DFT results

DFT (PBEsol) gives In3GaP3Sb in Cm a ΔE_f of -0.14 eV/atom.
SCAN+rVV10 gives TiWS₂Se₂ in P-3m1 a ΔE_f of -0.91 eV/atom.
r2SCAN-L predicts that ordered PbS₀.₂₅Se₀.₅Te₀.₂₅ in R3m has a ΔE_f of -0.63 eV/atom.
DFT (PBEsol) gives InAu₂Sb in P2₁/m a ΔE_f of -0.12 eV/atom.
r2SCAN+D3(BJ) gives C2F6Te in P21/m (remark: doubtful: it includes the strain energy of another functional's geometry) a ΔE_f of -1.35 eV/atom.
MACE-MPA-0 (machine-learned potential) predicts that CuCo₃Al₂ in P4/mmm has a ΔE_f of -0.30 eV/atom.
DFT (PBEsol) gives Pb3SnCd2Se6 in P-3m1 a ΔE_f of -0.49 eV/atom.
HSE06 hybrid DFT predicts that Ag₂SnSe₂Te in Cmc2₁ has a ΔE_f of -0.29 eV/atom.
r2SCAN meta-GGA gives Lu2Fe17 in R-3m (remark: doubtful: it includes the strain energy of another functional's geometry) a ΔE_f of 0.06 eV/atom.
SOGGA predicts that Ir₄Cu₅Al₃ in P3m1 (remark: doubtful: it includes the strain energy of another functional's geometry) has a ΔE_f of -0.21 eV/atom.
r2SCAN meta-GGA predicts that Ca4ZnPb2 in R-3m has a ΔE_f of -0.59 eV/atom.
MS2 predicts that ScAl₂CNO in R-3m (remark: doubtful: it includes the strain energy of another functional's geometry) has a ΔE_f of -1.75 eV/atom.
SevenNet-l3i5 (machine-learned potential) gives CaAsF in Cmcm (remark: doubtful: it relaxed to a cell whose proportions differ from the given one's by over 8%) a ΔE_f of -2.26 eV/atom.
r2SCAN meta-GGA gives ZrRuCoGa in F-43m a ΔE_f of -0.52 eV/atom.
r2SCAN meta-GGA predicts that Bi₂Sn₃As₆ in R3m has a ΔE_f of 0.00 eV/atom.
DFT (PBEsol) predicts that Zr₂Ti₂C₃ in C2/m has a ΔE_f of -0.87 eV/atom.
DFT-LDA gives AgCrTe2 in Cm (remark: not the ground state; doubtful: it includes the strain energy of another functional's geometry) a ΔE_f of 0.11 eV/atom.
r2SCAN+rVV10 predicts that dicobalt carbide in Pbcn has a ΔE_f of 0.23 eV/atom. In the lab, Co2C (Pnnm) shows a formation enthalpy of 16.7 kJ/mol (298 K).
LAK gives Pb₂AuCuS₂F₂ in P-4m2 a ΔE_f of -1.22 eV/atom.
PET-OMat-S (machine-learned potential) gives WPt₂Cd in P4/mmm a ΔE_f of -0.30 eV/atom.
r2SCAN+SOC gives YAlC in Cmcm (remark: doubtful: it includes the strain energy of another functional's geometry) a ΔE_f of -0.56 eV/atom.
MACE-MPA-0 (machine-learned potential) gives ordered Cd₀.₁₂₅Zn₀.₈₇₅ in Fm-3m a ΔE_f of 0.06 eV/atom.
rSCAN predicts that PbSi3CGe3 in P3m1 (remark: doubtful: it includes the strain energy of another functional's geometry) has a ΔE_f of 0.31 eV/atom.
WC gives Ni₄Cu₃Zn in I4/mmm (remark: doubtful: it includes the strain energy of another functional's geometry) a ΔE_f of -0.05 eV/atom.
PET-OMat-S (machine-learned potential) predicts that FePt₂B in Pnma has a ΔE_f of -0.15 eV/atom.
DFT (PBEsol) gives LaAuTe₂ in Pnnm a ΔE_f of -0.89 eV/atom.
r2SCAN+rVV10 gives Hf₄Ni₃Au in Pm (remark: doubtful: it includes the strain energy of another functional's geometry) a ΔE_f of -0.48 eV/atom.
DFT (PBEsol) predicts that Hf₅IrIn₄ in P4/mmm has a ΔE_f of -0.36 eV/atom.
SOGGA11 predicts that Nb6Mo5Pt in Immm has a ΔE_f of -0.24 eV/atom.
MACE-MPA-0 (machine-learned potential) predicts that BaAu2SiS3Se in P1 has a ΔE_f of -0.82 eV/atom.
DFT-LDA predicts that AlPO4 in Cmcm (remark: doubtful: it includes the strain energy of another functional's geometry) has a ΔE_f of -2.90 eV/atom. Measurements on AlPO4 (phase not stated) find a formation enthalpy of -1733.8 kJ/mol (single crystal, 298 K).
optB86b-vdW predicts that ordered Mg₀.₂₅Zn₀.₇₅Pd in P4/mmm has a ΔE_f of -0.61 eV/atom.